C2Co4MnRuSc2 (No. 139)
functional: PET-OMat-S (machine-learned potential)
elastic stiffness constant C44: 97.56 GPa
Hill-averaged Poisson ratio: 0.268
aggregate compressional wave velocity V_P: 6.795 km s⁻¹
polycrystalline shear wave velocity: 3.827 km s⁻¹
Debye characteristic temperature from elastic data: 559.6 K

Cu3S3TaTe (No. 160)
functional: MACE-MPA-0 (machine-learned potential)
elastic stiffness constant C44: 25.43 GPa
Hill-averaged Poisson ratio: 0.220
aggregate compressional wave velocity V_P: 3.377 km s⁻¹
polycrystalline shear wave velocity: 2.022 km s⁻¹
Debye characteristic temperature from elastic data: 234.7 K

LiNaRaS4Sn (No. 82)
functional: PET-MAD-S 1.6 (machine-learned potential)
elastic stiffness constant C44: 18.60 GPa
Hill-averaged Poisson ratio: 0.291
aggregate compressional wave velocity V_P: 3.783 km s⁻¹
polycrystalline shear wave velocity: 2.055 km s⁻¹
Debye characteristic temperature from elastic data: 229.2 K

Pb3S4Se2Sn3 (No. 156)
functional: MACE-MPA-0 (machine-learned potential)
elastic stiffness constant C44: 21.18 GPa
Hill-averaged Poisson ratio: 0.338
aggregate compressional wave velocity V_P: 3.323 km s⁻¹
polycrystalline shear wave velocity: 1.643 km s⁻¹
Debye characteristic temperature from elastic data: 182.9 K

strontium zinc silicide SrZnSi (No. 187)
functional: MACE-MPA-0 (machine-learned potential)
elastic stiffness constant C44: 26.03 GPa
Hill-averaged Poisson ratio: 0.204
aggregate compressional wave velocity V_P: 4.648 km s⁻¹
polycrystalline shear wave velocity: 2.836 km s⁻¹
Debye characteristic temperature from elastic data: 321.7 K

intermetallic VPt7 (No. 225)
functional: DFT (r2SCAN)
elastic stiffness constant C44: 91.83 GPa
maximum site-projected spin moment: 1.963 Bohr magnetons
Hill-averaged Poisson ratio: 0.364
aggregate compressional wave velocity V_P: 4.302 km s⁻¹
polycrystalline shear wave velocity: 1.989 km s⁻¹
Debye characteristic temperature from elastic data: 269.5 K

intermetallic ZrAgAl (No. 189)
functional: PET-MAD-S 1.6 (machine-learned potential)
elastic stiffness constant C44: 69.83 GPa
Hill-averaged Poisson ratio: 0.317
aggregate compressional wave velocity V_P: 5.145 km s⁻¹
polycrystalline shear wave velocity: 2.664 km s⁻¹
Debye characteristic temperature from elastic data: 334.6 K

In2Al5P4As3 (R3m)
functional: PET-MAD-S 1.6 (machine-learned potential)
elastic stiffness constant C44: 33.29 GPa
Hill-averaged Poisson ratio: 0.272
Vickers hardness predicted by an empirical model: 5.680 GPa
aggregate compressional wave velocity V_P: 5.715 km s⁻¹
polycrystalline shear wave velocity: 3.196 km s⁻¹
Debye characteristic temperature from elastic data: 372.6 K